Simulation summary

the reaction Rh(acac)(cod)* → Rh(CH3C(O)CHC(CH2)O)(cod)* + H* on Rh(111) precovered with 7.6 O per nm², 1.57 nm² cell, acac: acetylacetonate, cod: 1,5-cyclooctadiene by harmonic transition-state theory on rev-vdW-DF2 (remark: this method missed its lab check on clean surfaces' barriers; the layer rearranges into a higher form than its reference, and a lower one may exist; the layer has a lower arrangement that the search missed; the search may have missed a lower arrangement of the layer; may be too fast, as any rise to the separated fragments isn't counted) → log10 of the forward rate constant in s⁻¹ (200 °C) 4.4, log10 of the forward rate constant in s⁻¹ (300 °C) 5.7, log10 of the forward rate constant in s⁻¹ (400 °C) 6.6
bare Au(111) substrate, ordered monolayer of the phosphonic acid C6H7O3P (R-PO(OH)2 → RPO3* + H2, R = phenyl), 3.92 molecules per nm², 2 per cell by rev-vdW-DF2 (remark: this kind of calculation missed its lab check; such tilts were far too large; without the herringbone reconstruction) → mean tilt of the tails from the surface normal 1 degrees
hexagonal La2O3 (P-3m1), Zn on La's site, charge +1, spin 1, about Cs symmetry, nucleus: O with 5 La at 2.70 to 2.78 Å and 4 O at 2.95 to 3.11 Å, with the most spin, mean of 2 alike by HSE06 (remark: a lower, rearranged state exists) → isotropic ¹⁷O hyperfine coupling a -19.8 MHz, axial ¹⁷O hyperfine coupling b (A∥ = a + 2b) -62.7 MHz, quadrupole coupling eQVzz/h of ¹⁷O -15.9 MHz, field-gradient asymmetry η 0.02, net spin on the atom (in its Voronoi cell) 0.887 electrons, net s spin on the atom (in its PAW sphere) 0.012 electrons
sinoite (disilicon dinitride oxide), C_N–C_N complex, charge 0, spin 1, about C1 symmetry, nucleus: Si with 1 O at 1.63 Å, 2 N at 1.72 to 1.73 Å and 1 C at 1.81 Å, 1.81 Å from the atom with the most spin by PBEsol on HSE06 geometries → net spin on the atom (in its Voronoi cell) 0.018 electrons
the reaction HCOOH* → COOH* + H* on Ru(10-15) precovered with 1.8 acac per nm², 1.69 nm² cell, acac: acetylacetonate by optB88-vdW//rev-vdW-DF2 (remark: the same calculation in rev-vdW-DF2 missed its lab check on clean surfaces' barriers; any barrier to entering the layer is left out; the saddle is mainly another motion than the bond's breaking) → energy of the transition state relative to the gas-phase reactant -1.26 eV
Ge(110) with a single hydrogen atom chemisorbed on each first-layer germanium atom, etch step (*Ge)(*GeH)2Ge• + Cl2(g) → (*Ge)(*GeH)2GeCl + Cl(g) (the dangling bond taking Cl from Cl2), 1.36 nm² cell by r²SCAN+rVV10 (remark: this method missed its lab check on barriers; no saddle was found; other bonds change too; semilocal DFT tends to lower or remove radicals' barriers; the barrier from the intact adsorbed state is unknown) → overall barrier (largest rise from any state to a later one, desorption included) 1.55 eV
the reaction AlI3* → AlI2* + I* on Al-terminated θ-CuAl2(001) precovered with 3.8 (Cp) per nm², 1.83 nm² cell by rev-vdW-DF2 (remark: this method missed its lab check on clean surfaces' barriers; the search may have missed a lower arrangement of the layer; no saddle, and the path may rise further) → energy of the proposed path's top relative to the gas-phase reactant 0.31 eV
LiF(100) surface, ligand transfer F* + AlCl(CH3)2 → Cl* + AlF(CH3)2, which hands Cl to a top Li atom (originally bonded to 5 F), 1.18 nm² cell by rev-vdW-DF2//r²SCAN+rVV10 (remark: r2SCAN+rVV10 missed its lab check on barriers; no saddle was found) → activation barrier (from the adsorbed state) 1.31 eV
α-quartz silica, Ge_Si–Cu_i complex, in its lowest form at each charge by HSE06 (remark: not checked against measurements) → relaxation volume (charge +1, Fermi level at the valence band top) 11.2 Å³, relaxation volume (charge +1, Fermi level at the conduction band bottom) 28.0 Å³, slope of the formation energy with tensile biaxial strain in the (001) plane (charge +1, Fermi level at the valence band top) -52 meV/%, slope of the formation energy with tensile strain under uniaxial stress along [100] (charge +1, Fermi level at the valence band top, minimum over orientations) -37 meV/%, slope of the formation energy with tensile strain under uniaxial stress along [100] (charge +1, Fermi level at the valence band top, maximum over orientations) -17 meV/%
rutile TiO2 (P42/mnm), Mo on Ti's site, charge +1, spin 1/2, about Cs symmetry, nucleus: O with 3 Ti at 1.95 Å, 5.44 Å from the atom with the most spin, mean of 2 alike by HSE06 (remark: its structure isn't quite that of the measured centre) → principal ¹⁷O hyperfine value (smallest in size) -1.88 MHz, principal ¹⁷O hyperfine value (middle in size) -1.92 MHz, principal ¹⁷O hyperfine value (largest in size) -2.03 MHz, core-polarization part of the isotropic ¹⁷O hyperfine coupling -0.11 MHz
diamond cubic silicon (No. 227), Au_Si–Bi_Si complex, charge +1, spin 3/2, about C3v symmetry, nucleus: Si with 4 Si at 2.35 to 2.36 Å, 5.69 Å from the atom with the most spin, mean of 3 alike by HSE06 (remark: the ground state is unsure) → net spin on the atom (in its Voronoi cell) 0.040 electrons, net s spin on the atom (in its PAW sphere) 0.003 electrons, net p spin on the atom (in its PAW sphere) 0.017 electrons, net d spin on the atom (in its PAW sphere) 0.001 electrons
adsorbate-free Pt(111), surface Pt atom (bonded to 2 H and 9 Pt; 0.1 Å above the adsorbate-free surface's top heavy atom; one of 2 alike) beside reacted SiH3(NiPr2) (split into C6H14NSi (on Pt) and 3 × H (on Pt)), coverage 0.94 per nm² by r²SCAN ΔSCF on r²SCAN+rVV10 geometries (remark: its lab check passed, but had no case like this; other products may be lower) → core-level Pt 4f7/2 binding energy (from the Fermi level, calibrated to one measured line) 71.02 eV, core-level Pt 4f7/2 binding-energy shift (relative to the substrate's own line) -0.04 eV, initial-state part of the Pt 4f7/2 shift (relative to the substrate's own line) -0.33 eV, final-state (screening) part of the Pt 4f7/2 shift (relative to the substrate's own line) 0.29 eV
pre-reaction complex of the gas-phase oxygen-atom transfer CuI + N2O → CuOI + N2, singlet by ωB97M-V//ωB97X-D3(BJ) (remark: not checked against measurements) → enthalpy at 298 K relative to the separated reactants -73.2 kJ/mol
bixbyite indium oxide, Mn_In, C2-symmetric In site, charge +1, 3 unpaired electrons, no free-carrier scattering by HSE06 (partly with r²SCAN force constants) + T-matrix and Boltzmann transport (remark: the same calculation in r2SCAN missed its lab check on dopants that give free carriers; the defect's scattering is probably a little low; leaves out scattering by the defect's spin or reorientation) → lattice thermal conductivity at 300 K (1e17 defects/cm³) 12.8 W/(m K), lattice thermal conductivity at 300 K (1e18 defects/cm³) 12.7 W/(m K), lattice thermal conductivity at 300 K (1e19 defects/cm³) 12.6 W/(m K), lattice thermal conductivity at 300 K (1e20 defects/cm³) 11.8 W/(m K), lattice thermal conductivity at 300 K (1e21 defects/cm³) 8.66 W/(m K)
sapphire (alumina), La_Al–Y_Al complex, in its lowest form at each charge by DD-r²SCAN (remark: the supercell may bias an open shell's anisotropy; not checked against measurements) → slope of the formation energy with tensile biaxial strain in the (001) plane (charge +2, Fermi level at the valence band top) -894 meV/%, slope of the formation energy with tensile strain under uniaxial stress along [100] (charge +2, Fermi level at the valence band top, minimum over orientations) -355 meV/%, slope of the formation energy with tensile strain under uniaxial stress along [100] (charge +2, Fermi level at the valence band top, maximum over orientations) -261 meV/%
the gas-phase dissociative ionization e⁻ + GaCl2(NC4H8) → GaCl2⁺ + NC4H8 + 2 e⁻, ligand: pyrrolidino by CCSD(T)//ωB97X-D3(BJ) (remark: not checked against measurements) → thermochemical threshold energy at 0 K 11.41 eV